Simulation summary

UP₂O₇ (P1, No. 1) by r²SCAN+U => spontaneous polarization 0.0 μC/cm², upper bound on the polarization switching barrier 8.5 meV per atom
MgHg₂S₃ (Imm2, No. 44) by HSE06 + SOC => undoped electrical conductivity over relaxation time at 900 K 0.00046 ×10¹⁸ per Ω m s